Within PET-OMAD, anharmonic (SCPH), on a structure that the potential relaxed and DFT didn't, K2PdTe2 in Immm (temperature: 300) is found to have a minimum static SCPH frequency in the supercell at 300 K with a machine-learning interatomic potential of 11 cm-1, a static frequency of the softest cell-doubling mode at 300 K (SCPH, machine-learned potential) of 15 cm-1, a degree of anharmonicity σ at 300 K from SCPH with a machine-learning potential of 0.26, a SCPH phonon free energy at 300 K using a machine learning interatomic potential of -63.4 meV per atom and a temperature above which the structure is dynamically stable by SCPH with a machine-learning interatomic potential of 0.0 K.
Sr2Mn2FeCuP4 in Pccm was studied in DFT (r2SCAN), where its enthalpy of formation equals -0.9 eV/atom.